DFT results

Calculations on the reaction O-H* + Hf(NMe2)4 → O-Hf(NMe2)3* + HNMe2 (Hf(NMe2)4 = tetrakis(dimethylamido)hafnium) at a full inhibitor layer of acetic acid (bound by AcOH + OH* → C2H3O2* + H2O; 3.4 per nm²), less one molecule per cell, on amorphous WO3 with 4.1 OH/nm² (model of the native oxide on W) (lateral cell area: 1.46 nm²) with optB88-vdW//r2SCAN+rVV10 (remark: not checked against measurements; from a constrained structure, not a true saddle; may be too low, as electrons probably enter the slab's coarsely sampled conduction band; one patch of a glass that a learned potential made; the constraint may raise the top) yield an apparent barrier (transition state vs. separated reactants) of -0.97 eV, a barrier height measured from the adsorbed state of 0.73 eV and a ΔE_TS, inhibited minus uninhibited surface, each at its best site of 0.49 eV.
Calculations on the splitting of surface-bound CH3CCH2 into surface-bound CH2CCH2 and one hydrogen adatom on the (001) face of beta-Mo2N terminated by molybdenum and nitrogen with rev-vdW-DF2 (remark: this method missed its lab check) yield a reaction barrier measured from the adsorbed reactant of 0.25 eV.
Calculations on the SiF3I* → SiF3* + I* step on the Ni-terminated δ-Ni2Si(100) slab (axes b < a < c) with RPBE//rev-vdW-DF2 (remark: DFT didn't follow the whole path) yield a reaction barrier measured from the adsorbed reactant of 0.43 eV and a transition-state energy referenced to the vapor-phase reactant of 0.34 eV.
Calculations on one Ge atom filling a single Si vacancy 5.0 Å beneath the Ni/Si-terminated (010) facet of NiSi (indices refer to a cell with b < a < c) with rev-vdW-DF2 (remark: this method missed its lab check on pure metals) yield an E_sub (Ge replacing Si, solid Ge and Si as references) of 0.48 eV.
Calculations on the Ga–In complex (Ga_Si–In_Si) in Si-I (defect charge -1, electron spin 1/2, point symmetry close to C_3v) with PBEsol on HSE06 geometries yield a net spin magnetization summed over all Ga sites of 0.23 electrons, a net spin magnetization summed over all In sites of 0.19 electrons and a net spin magnetization summed over all Si sites of 0.59 electrons.
Calculations on interstitial H in a-InGaZnO4 cooled at a rate of 3 K ps⁻¹ (168-atom cell, configuration 4) with DD-PBE0 (remark: a learned potential made the glass; not checked against measurements) yield a conduction band minimum minus the (+1/-1) transition level from the lowest formation energy over sites in each charge state (only the hydride included for -1) of -0.53 eV and a depth of the thermodynamic transition level ε(+1/-1) below the CBM, using the most stable site for each charge of -0.36 eV.
With r2SCAN-D4//ωB97X-D3(BJ), we obtain for the gas-phase dissociative electron attachment e⁻ + Si(NEt2)(OMe)2 → Si(NEt2)(OMe) + OCH3⁻ (remark: not checked against measurements) a thermodynamic threshold energy at 0 K of 1.42 eV.
Calculations on the etch step (*N)2(*NH)Si(OH) + HF(g) → (*N)2(*NH)SiF + H2O(g) (HF replacing OH, with a neighbouring group of the surface as the proton's relay) on OH/NH-terminated β-Si3N4(0001) (6.0 OH/nm², 6.0 NH/nm²) (periodic slab with a lateral area of 1.50 nm²) with HSE06-D3(BJ)//r2SCAN+rVV10 (remark: not checked against measurements; the surface is metastable, as it has a lower form) yield a reactant adsorption energy (negative if bound) of -0.52 eV, an energy of the separated products relative to the separated reactants of -0.26 eV, a ΔE_rxn from isolated reactants to adsorbed products (before desorption) of -0.76 eV and a desorption energy E_des of the volatile product of 0.50 eV.
Calculations on the gas-phase dissociative ionization e⁻ + MoCp(allyl)(CO)2 → MoCp(allyl)(CO) + CO⁺ + 2 e⁻ with B2GP-PLYP-D3(BJ)//ωB97X-D3(BJ) (remark: not checked against measurements; a ground state's spin is unsure) yield a thermodynamic threshold energy at 0 K of 16.30 eV.
Calculations on CH3CHCH* on the Si-terminated hexagonal MoSi2(10-11) surface with optB88-vdW//rev-vdW-DF2 (remark: the same calculation in rev-vdW-DF2 missed its lab check) yield a formation energy w.r.t. CH4(g) + H2(g) of 1.96 eV.
Calculations on Ga on the In site in ZB InAs (uncharged defects, concentration 1×10^20 cm^-3) with HSE06 (partly with r2SCAN force constants) + T-matrix and Boltzmann transport (remark: the same calculation in r2SCAN missed its lab check) yield a κ_lat at 300 K with boundary scattering (L = 20 nm) of 3.18 W/m·K, a κ_lat at 300 K with boundary scattering (L = 100 nm) of 7.05 W/m·K and a κ_lat at 300 K with boundary scattering (L = 1000 nm) of 14.8 W/m·K.
Calculations on the gas-phase dissociative electron attachment e⁻ + B(allyl)Cl2 → B(allyl)Cl + Cl⁻ with PBE0-D3(BJ)//ωB97X-D3(BJ) (remark: not checked against measurements) yield a thermodynamic threshold energy at 0 K of 0.81 eV.